First-principles data

r2SCAN+rVV10 run on hexagonal La(0001) on top of zircon-type HfSiO4(100), fit 2 finished: d_min (film–substrate) = 2.52 Å, interfacial dipole = -0.170 eV
r2SCAN+rVV10 run on Cmcm TaB(001) on R-3m SnSb2Te4(0001) finished: d_min (film–substrate) = 2.28 Å, interfacial dipole = -0.731 eV
r2SCAN+rVV10 run on face-centered cubic Pt(100) on top of trigonal La2O2Se(01-11) finished: d_min (film–substrate) = 2.10 Å, interfacial dipole = 1.92 eV
r2SCAN+rVV10 run on orthorhombic Ti3B4(001) on top of rhombohedral NaHF2(01-12) finished: d_min (film–substrate) = 2.21 Å, interfacial dipole = 2.87 eV
r2SCAN+rVV10 run on cubic HfC(100) on top of cubic BAs(110) finished: d_min (film–substrate) = 1.51 Å, interfacial dipole = -1.14 eV
r2SCAN+rVV10 run on orthorhombic Y3Ge5(001) on top of orthorhombic Sb2Se3(100) finished: d_min (film–substrate) = 2.86 Å, interfacial dipole = -0.0921 eV
r2SCAN+rVV10 run on face-centered cubic Au(100) on top of cubic YNiBi(100) finished: d_min (film–substrate) = 2.55 Å, interfacial dipole = 1.55 eV
r2SCAN+rVV10 run on cubic MgPd(111) on top of tetragonal SrMoO4(001) finished: d_min (film–substrate) = 1.97 Å, interfacial dipole = 0.0169 eV
r2SCAN+rVV10 run on Pm-3m VIr3(110) on F-43m InSb(110) finished: d_min (film–substrate) = 2.66 Å, interfacial dipole = 0.432 eV
r2SCAN+rVV10 run on R-3c GaF3(10-14) on P3221 SiO2(10-11), fit 3 finished: d_min (film–substrate) = 1.59 Å
r2SCAN+rVV10 run on cubic TiC(100) on top of orthorhombic perovskite GdGaO3(001) finished: d_min (film–substrate) = 1.97 Å, interfacial dipole = 0.470 eV
r2SCAN+rVV10 run on face-centered cubic Au(111) on top of orthorhombic K2S3(010) finished: d_min (film–substrate) = 2.66 Å, interfacial dipole = 2.91 eV
r2SCAN+rVV10 run on NaCl-type TbTe(100) on top of C54 RuAl2(111) finished: d_min (film–substrate) = 2.81 Å, interfacial dipole = -1.06 eV
r2SCAN+rVV10 run on P63/mmc Tb(10-10) on I4/mmm Ba2ZrO4(001) finished: d_min (film–substrate) = 2.19 Å, interfacial dipole = 2.99 eV
r2SCAN+rVV10 run on Pnnm Pd2B(101) on R-3m Sb2Te3(0001) finished: d_min (film–substrate) = 2.58 Å, interfacial dipole = 0.589 eV
r2SCAN+rVV10 run on P-3m1 Ta2C(0001) on P4/mmm TlAlF4(001) finished: d_min (film–substrate) = 2.79 Å, interfacial dipole = 1.21 eV
r2SCAN+rVV10 run on orthorhombic NiGe(001) on top of loellingite FeAs2(010) finished: d_min (film–substrate) = 2.32 Å, interfacial dipole = -0.530 eV
r2SCAN+rVV10 run on hexagonal Zr(0001) on top of cubic Ca3SnO(110) finished: d_min (film–substrate) = 2.91 Å, interfacial dipole = 2.35 eV
r2SCAN+rVV10 run on trigonal TiSe2(0001) on top of monoclinic InNbO4(110) finished: d_min (film–substrate) = 2.95 Å, interfacial dipole = -0.365 eV
r2SCAN+rVV10 run on cubic TaC(100) on top of tetragonal TlAlF4(001) finished: d_min (film–substrate) = 3.07 Å, interfacial dipole = 0.369 eV
r2SCAN+rVV10 run on cubic C(110) on top of spinel ZnRh2O4(110) finished: d_min (film–substrate) = 1.37 Å
r2SCAN+rVV10 run on body-centered cubic K(110) on top of hexagonal WS2(0001) finished: d_min (film–substrate) = 3.10 Å, interfacial dipole = -1.98 eV
r2SCAN+rVV10 run on face-centered cubic Ag(111) on top of cubic ZnS(111)A finished: d_min (film–substrate) = 2.73 Å, interfacial dipole = 0.307 eV
r2SCAN+rVV10 run on full-Heusler Co2FeAl(100) on top of cubic SrTiO3(100), fit 2 finished: d_min (film–substrate) = 1.89 Å, interfacial dipole = -0.268 eV